Compound  Symmetry  Method  Mean Co spin magnetic moment including the spin polarization it induces [μB]
Sr2CoGaO5  Cmc21  r2SCAN+U  4